Relaxed structures from a DFT study of SiHI2 adsorbed on Si-terminated NiSi2(111) precovered with 15.6 Si per nm²

They can include metastable forms and reference structures, such as a clean host or a free molecule. Learned potentials proposed many of the starting structures, and made any amorphous part.

A slab (HI2Ni36Si91), relaxed in rev-vdW-DF2 with the first 54 atoms held:
130
Lattice="11.5344 0 0 -5.7672 9.9891 0 0 0 30" pbc="T T F"
Si 0 2.22 6
Si 3.845 2.22 6
Si 7.69 2.22 6
Si -1.922 5.55 6
Si 1.922 5.55 6
Si 5.767 5.55 6
Si -3.845 8.879 6
Si 0 8.879 6
Si 3.845 8.879 6
Ni 1.922 1.11 6.785
Ni 5.767 1.11 6.785
Ni 9.612 1.11 6.785
Ni 0 4.44 6.785
Ni 3.845 4.44 6.785
Ni 7.69 4.44 6.785
Ni -1.922 7.769 6.785
Ni 1.922 7.769 6.785
Ni 5.767 7.769 6.785
Si 0 0 7.57
Si 3.845 0 7.57
Si 7.69 0 7.57
Si -1.922 3.33 7.57
Si 1.922 3.33 7.57
Si 5.767 3.33 7.57
Si -3.845 6.659 7.57
Si 0 6.659 7.57
Si 3.845 6.659 7.57
Si 1.922 1.11 9.139
Si 5.767 1.11 9.139
Si 9.612 1.11 9.139
Si 0 4.44 9.139
Si 3.845 4.44 9.139
Si 7.69 4.44 9.139
Si -1.922 7.769 9.139
Si 1.922 7.769 9.139
Si 5.767 7.769 9.139
Ni 0 0 9.924
Ni 3.845 0 9.924
Ni 7.69 0 9.924
Ni -1.922 3.33 9.924
Ni 1.922 3.33 9.924
Ni 5.767 3.33 9.924
Ni -3.845 6.659 9.924
Ni 0 6.659 9.924
Ni 3.845 6.659 9.924
Si 0 2.22 10.709
Si 3.845 2.22 10.709
Si 7.69 2.22 10.709
Si -1.922 5.55 10.709
Si 1.922 5.55 10.709
Si 5.767 5.55 10.709
Si -3.845 8.879 10.709
Si 0 8.879 10.709
Si 3.845 8.879 10.709
Si -1.898 3.327 12.278
Si 1.963 3.325 12.263
Si 5.78 3.322 12.259
Si -3.82 6.645 12.286
Si 0.026 6.646 12.288
Si 3.871 6.628 12.26
Si -5.735 9.97 12.281
Si -1.897 9.975 12.287
Si 1.937 9.969 12.278
Ni 0.056 2.228 13.058
Ni 3.872 2.222 13.061
Ni 7.684 2.223 13.05
Ni -1.895 5.532 13.095
Ni 1.964 5.529 13.061
Ni 5.779 5.527 13.057
Ni 3.867 8.825 13.056
Ni -3.826 8.868 13.099
Ni 0.031 8.865 13.097
Si 9.634 1.095 13.646
Si 1.974 1.105 13.867
Si 5.771 1.103 13.869
Si 0.048 4.445 13.872
Si 3.874 4.424 13.902
Si 7.697 4.441 13.863
Si 1.943 7.728 13.879
Si 5.797 7.726 13.868
Si -1.896 7.756 13.896
Si 0.083 2.222 15.401
Si 3.889 2.216 15.418
Si 7.689 2.217 15.394
Si 1.984 5.518 15.421
Si 5.792 5.515 15.413
Si 3.883 8.803 15.401
Si -1.88 5.517 15.457
Si -3.812 8.86 15.46
Si 0.052 8.86 15.463
Ni 9.655 1.079 15.868
Ni 1.998 1.104 16.241
Ni 5.783 1.097 16.246
Ni 0.079 4.435 16.249
Ni 7.704 4.435 16.236
Ni 5.811 7.706 16.244
Ni 3.894 4.413 16.297
Ni -1.879 7.744 16.267
Ni 1.968 7.71 16.261
Si 11.489 0.025 16.738
Si 9.656 3.197 16.733
Si 7.83 0.03 16.774
Si 1.965 3.302 17.032
Si 5.82 3.301 17.028
Si -3.798 6.636 17.02
Si 0.039 6.637 17.024
Si 3.892 6.637 17.035
Si -1.881 9.96 17.018
Si 2.035 1.153 18.693
Si 5.689 1.162 18.695
Si 3.867 4.436 18.71
Si 0.111 4.49 18.703
Si 7.614 4.498 18.695
Si 1.946 7.653 18.711
Si 5.794 7.652 18.7
Si -1.905 7.766 18.688
Si 7.73 0.006 19.117
Si 11.528 0.006 19.066
Si 9.63 3.288 19.055
Si 1.981 3.34 19.705
Si 5.76 3.344 19.707
Si 3.875 6.611 19.722
Si -3.812 6.656 19.718
Si 0.017 6.656 19.726
Si -1.898 9.978 19.709
Si 9.638 1.107 19.95
Si 9.987 1.338 22.261
I -1.51 3.78 22.71
I 0.654 0.303 22.752
H 8.996 0.734 23.197

A slab (HI2Ni36Si91), relaxed in rev-vdW-DF2 with the first 54 atoms held:
130
Lattice="11.5344 0 0 -5.7672 9.9891 0 0 0 30" pbc="T T F"
Si 0 2.22 6
Si 3.845 2.22 6
Si 7.69 2.22 6
Si -1.922 5.55 6
Si 1.922 5.55 6
Si 5.767 5.55 6
Si -3.845 8.879 6
Si 0 8.879 6
Si 3.845 8.879 6
Ni 1.922 1.11 6.785
Ni 5.767 1.11 6.785
Ni 9.612 1.11 6.785
Ni 0 4.44 6.785
Ni 3.845 4.44 6.785
Ni 7.69 4.44 6.785
Ni -1.922 7.769 6.785
Ni 1.922 7.769 6.785
Ni 5.767 7.769 6.785
Si 0 0 7.57
Si 3.845 0 7.57
Si 7.69 0 7.57
Si -1.922 3.33 7.57
Si 1.922 3.33 7.57
Si 5.767 3.33 7.57
Si -3.845 6.659 7.57
Si 0 6.659 7.57
Si 3.845 6.659 7.57
Si 1.922 1.11 9.139
Si 5.767 1.11 9.139
Si 9.612 1.11 9.139
Si 0 4.44 9.139
Si 3.845 4.44 9.139
Si 7.69 4.44 9.139
Si -1.922 7.769 9.139
Si 1.922 7.769 9.139
Si 5.767 7.769 9.139
Ni 0 0 9.924
Ni 3.845 0 9.924
Ni 7.69 0 9.924
Ni -1.922 3.33 9.924
Ni 1.922 3.33 9.924
Ni 5.767 3.33 9.924
Ni -3.845 6.659 9.924
Ni 0 6.659 9.924
Ni 3.845 6.659 9.924
Si 0 2.22 10.709
Si 3.845 2.22 10.709
Si 7.69 2.22 10.709
Si -1.922 5.55 10.709
Si 1.922 5.55 10.709
Si 5.767 5.55 10.709
Si -3.845 8.879 10.709
Si 0 8.879 10.709
Si 3.845 8.879 10.709
Si -1.898 3.326 12.278
Si 1.962 3.322 12.26
Si 5.78 3.322 12.259
Si -3.821 6.644 12.287
Si 0.025 6.643 12.288
Si 3.869 6.626 12.263
Si -5.735 9.97 12.281
Si -1.898 9.975 12.286
Si 1.936 9.969 12.278
Ni 0.058 2.227 13.056
Ni 3.87 2.221 13.057
Ni 7.684 2.223 13.05
Ni -1.895 5.53 13.097
Ni 1.961 5.524 13.061
Ni 5.779 5.525 13.061
Ni 3.866 8.826 13.058
Ni -3.826 8.868 13.099
Ni 0.028 8.863 13.095
Si 9.635 1.098 13.646
Si 1.975 1.105 13.868
Si 5.77 1.103 13.863
Si 0.046 4.441 13.879
Si 3.873 4.422 13.902
Si 7.698 4.439 13.869
Si 1.942 7.724 13.872
Si 5.797 7.726 13.867
Si -1.898 7.753 13.897
Si 0.084 2.224 15.401
Si 3.886 2.215 15.412
Si 7.691 2.221 15.394
Si 1.979 5.511 15.42
Si 5.792 5.512 15.418
Si 3.884 8.805 15.401
Si -1.88 5.514 15.463
Si -3.812 8.86 15.459
Si 0.049 8.859 15.457
Ni 9.659 1.087 15.868
Ni 1.998 1.104 16.244
Ni 5.778 1.1 16.236
Ni 7.709 4.432 16.246
Ni 1.965 7.702 16.248
Ni 5.81 7.706 16.241
Ni 0.072 4.429 16.261
Ni 3.892 4.41 16.297
Ni -1.879 7.745 16.267
Si 7.826 0.027 16.733
Si 11.49 0.026 16.738
Si 9.656 3.192 16.774
Si 1.965 3.299 17.035
Si 5.818 3.298 17.029
Si -3.799 6.637 17.017
Si 0.038 6.636 17.024
Si 3.889 6.635 17.031
Si -1.88 9.96 17.02
Si 2.037 1.142 18.7
Si 5.677 1.144 18.695
Si 3.858 4.42 18.71
Si 0.111 4.474 18.71
Si 7.604 4.478 18.696
Si 1.932 7.646 18.702
Si 5.785 7.648 18.692
Si -1.912 7.754 18.689
Si 7.733 0.002 19.054
Si 11.525 -0.001 19.066
Si 9.625 3.288 19.118
Si 1.979 3.324 19.722
Si 5.749 3.325 19.708
Si -3.825 6.641 19.709
Si 0.01 6.643 19.725
Si 3.864 6.601 19.704
Si -1.904 9.959 19.72
Si 9.626 1.085 19.95
Si 9.6 0.665 22.261
I 5.824 9.256 22.748
I 1.732 9.41 22.71
H 9.634 1.824 23.199

A slab (Ni36Si90), relaxed in rev-vdW-DF2 with the first 54 atoms held:
126
Lattice="11.5344 0 0 -5.7672 9.9891 0 0 0 30" pbc="T T F"
Si 0 2.22 6
Si 3.845 2.22 6
Si 7.69 2.22 6
Si -1.922 5.55 6
Si 1.922 5.55 6
Si 5.767 5.55 6
Si -3.845 8.879 6
Si 0 8.879 6
Si 3.845 8.879 6
Ni 1.922 1.11 6.785
Ni 5.767 1.11 6.785
Ni 9.612 1.11 6.785
Ni 0 4.44 6.785
Ni 3.845 4.44 6.785
Ni 7.69 4.44 6.785
Ni -1.922 7.769 6.785
Ni 1.922 7.769 6.785
Ni 5.767 7.769 6.785
Si 0 0 7.57
Si 3.845 0 7.57
Si 7.69 0 7.57
Si -1.922 3.33 7.57
Si 1.922 3.33 7.57
Si 5.767 3.33 7.57
Si -3.845 6.659 7.57
Si 0 6.659 7.57
Si 3.845 6.659 7.57
Si 1.922 1.11 9.139
Si 5.767 1.11 9.139
Si 9.612 1.11 9.139
Si 0 4.44 9.139
Si 3.845 4.44 9.139
Si 7.69 4.44 9.139
Si -1.922 7.769 9.139
Si 1.922 7.769 9.139
Si 5.767 7.769 9.139
Ni 0 0 9.924
Ni 3.845 0 9.924
Ni 7.69 0 9.924
Ni -1.922 3.33 9.924
Ni 1.922 3.33 9.924
Ni 5.767 3.33 9.924
Ni -3.845 6.659 9.924
Ni 0 6.659 9.924
Ni 3.845 6.659 9.924
Si 0 2.22 10.709
Si 3.845 2.22 10.709
Si 7.69 2.22 10.709
Si -1.922 5.55 10.709
Si 1.922 5.55 10.709
Si 5.767 5.55 10.709
Si -3.845 8.879 10.709
Si 0 8.879 10.709
Si 3.845 8.879 10.709
Si -1.897 3.328 12.275
Si 1.966 3.324 12.264
Si 5.778 3.324 12.263
Si -3.818 6.645 12.289
Si 0.028 6.644 12.289
Si 3.872 6.625 12.264
Si -5.733 9.969 12.277
Si -1.896 9.974 12.289
Si 1.936 9.968 12.275
Ni 0.059 2.228 13.046
Ni 7.684 2.223 13.041
Ni 3.867 8.825 13.046
Ni 3.871 2.215 13.066
Ni -1.893 5.533 13.094
Ni 1.96 5.528 13.067
Ni 5.785 5.529 13.066
Ni -3.823 8.867 13.096
Ni 0.03 8.862 13.094
Si 9.636 1.096 13.642
Si 1.969 1.103 13.869
Si 5.778 1.101 13.865
Si 0.046 4.439 13.876
Si 3.876 4.422 13.899
Si 7.703 4.435 13.865
Si 1.946 7.731 13.876
Si 5.796 7.733 13.869
Si -1.895 7.754 13.894
Si 0.085 2.22 15.388
Si 3.892 2.206 15.429
Si 7.699 2.215 15.382
Si 1.982 5.516 15.431
Si 5.803 5.516 15.429
Si 3.888 8.806 15.388
Si -1.873 5.514 15.459
Si -3.807 8.858 15.46
Si 0.056 8.855 15.459
Ni 9.663 1.081 15.858
Ni 1.986 1.095 16.244
Ni 5.802 1.089 16.237
Ni 7.726 4.421 16.237
Ni 5.813 7.723 16.244
Ni 0.068 4.423 16.253
Ni 3.898 4.409 16.284
Ni -1.875 7.742 16.253
Ni 1.971 7.719 16.253
Si 7.846 0.033 16.772
Si 11.48 0.032 16.77
Si 9.662 3.178 16.772
Si 1.963 3.296 17.033
Si 5.832 3.293 17.026
Si -3.799 6.631 17.007
Si 0.046 6.633 17.019
Si 3.895 6.642 17.033
Si -1.874 9.964 17.007
Si 1.975 1.111 18.693
Si 5.774 1.11 18.689
Si 0.065 4.433 18.703
Si 3.881 4.419 18.689
Si 7.694 4.434 18.689
Si 1.961 7.717 18.703
Si 5.794 7.724 18.693
Si -1.89 7.751 18.68
Si 7.909 0.085 19.114
Si 11.377 0.092 19.113
Si 9.649 3.098 19.114
Si 5.786 3.32 19.649
Si -3.817 6.636 19.634
Si -1.888 9.978 19.634
Si 1.985 3.32 19.66
Si 0.041 6.637 19.66
Si 3.885 6.611 19.661
Si 9.641 1.094 20.451
